formula; case; theory; pre-kick mean Hf-O bond length to the surface [angstrom]; pre-kick mean F-Hf bond length to the surface [angstrom]; ⟨d(Hf-F)⟩ within the group before the kick [angstrom]; total Bader charge of the group before recoil [e]; QTAIM charge of the kicked Hf atom prior to the kick [e]; pre-recoil average Bader net charge of the hafnium atoms bonded to it [e]
fluorine-modified reconstructed m-HfO₂(001), with O replaced by 2 F (2.8 per 100 Å²); recoil ejection of HfF2 from the surface, kick along the outward normal to the group HfF2 as a whole with ligands that it shared with its neighbours, which has 4 Hf-O and 2 F-Hf bonds to the surface and whose Hf lies 1.21 Å below the highest atom, 1.06 nm² cell at 0 K; r2SCAN meta-GGA; 2.11; 2.14; 2.08; 1.17; 2.64; 2.67